DFT results

We ran r2SCAN+U+rVV10 on TlCaCrCl6 (space group P-31c) and found that its net magnetic moment μ is 0.00 μ_B/atom. We ran r2SCAN+U on InWO4 (space group P21/c) and found that its net magnetic moment μ is 0.00 μ_B/atom. When Ca2PaS4 (space group Pbam) is calculated with r2SCAN, the net magnetic moment μ is 0.00 μ_B/atom. When Ba2YCu2F11 (space group P32) is calculated with r2SCAN+U, the net magnetic moment μ is 0.00 μ_B/atom. When Cr2Fe (space group Fmmm) is calculated with r2SCAN, the net magnetic moment μ is 0.00 μ_B/atom. When CrPd6Sb (space group P4/mmm) is calculated with r2SCAN, the net magnetic moment μ is 0.00 μ_B/atom. When CsInNpF6 (space group P312) is calculated with r2SCAN+U, the net magnetic moment μ is 0.33 μ_B/atom. We ran r2SCAN on Ba4Rh3ZrO12 (space group R-3m) and found that its net magnetic moment μ is 0.00 μ_B/atom. When Sc10Ga3Sb3 (space group P-62m) is calculated with r2SCAN, the net magnetic moment μ is 0.05 μ_B/atom. When Li4MnSi2O7 (space group Cc) is calculated with r2SCAN+U, the net magnetic moment μ is 0.36 μ_B/atom. We ran r2SCAN on NaNiPu2S4 (space group Cmcm) and found that its net magnetic moment μ is 1.12 μ_B/atom. When Mn3FeN (space group Pm-3m) is calculated with r2SCAN, the net magnetic moment μ is 0.00 μ_B/atom.